Compound  Symmetry  System  Theory  Remark  Result  lab value
MoO3-II  P21/m  H_O (site 2 of 3), 1 out of 24  DFT-LDA  doubtful: the moment doesn't fit the electron count, so bands are partly filled on this k-mesh  total spin magnetic moment of the cell 0.555 μB; maximum local spin moment 0.145 μB  -
LiC6 (10-10)  P6/mmm  7.5 Å thin film  r²SCAN  doubtful: it includes the strain energy of another functional's geometry  surface energy per unit area 3.98 J m⁻²  -
BN  F-43m  -  r²SCAN+rVV10  -  theoretical energy band gap 4.94 eV  band gap 6.4 eV (cubic)
AlB2-type LuSi2 (11-20)  -  10.2 Å thin film  GGA-PBEsol  -  vacuum work function 3.92 eV  -
Mo5As4 (110)  I4/m  13.7 Å thin film  GGA-PBE  -  surface energy per unit area 0.95 J m⁻²  -
HgP4 (010)  P21/c  15.6 Å thin film  PBE0@PBE  -  CBM depth below vacuum 3.86 eV  -
CoNiSi4  R-3m  Ag_Co, 1 out of 4  GGA-PBE  -  lattice parameter along the a axis 3.872 angstrom; cell length c 18.95 angstrom; doped-site bond distance d_avg, averaged over the 8 nearest neighbours 2.512 angstrom; atomic volume change ΔΩ/Ω_0 5.222 %  -
CsCl-type RuSi  Pm-3m  Pd substituting for Ru, 12.5% Pd  AM05  -  density of states within about 0.4 eV of the Fermi energy 0.358 states/eV per atom  -
Rb2SiF6  Fm-3m  -  GGA-PBEsol  doubtful: it includes the strain energy of another functional's geometry  heat of formation -3.16 eV atom⁻¹  formation enthalpy -2838 kJ/mol (single crystal, 298 K)
BaSrTi2O6  I4mm  neutral v_Ti, relative to the pure elements, supercell of 30 atoms  SevenNet-0 (machine-learned potential)  -  formation enthalpy 14.04 eV  -
CdZnSeTe (11-20)  P3m1  8.5 Å thin film  revPBE  -  CBM depth below vacuum 3.60 eV  -
trigonal BaSi2  P-3m1  -  GGA-PBE  -  density of states within about 0.4 eV of the Fermi energy 0.341 states/eV per atom  -
Sn3Ge3P5N3  P-6  -  r²SCAN  -  cell volume per atom 20.4 Å3/atom  -
Heusler Ni2MnSn (110)  -  8.4 Å thin film  GGA-PBEsol  -  vacuum work function 4.51 eV  -
GeSi3  C2  (100) surface, 6.7 Å film, hydrogen-capped  GGA-PBE  -  CBM depth below vacuum 3.74 eV  -
TiSe  Pnma  (001) surface, 9.3 Å film  GGA-PBEsol  -  surface energy per unit area 1.28 J m⁻²  -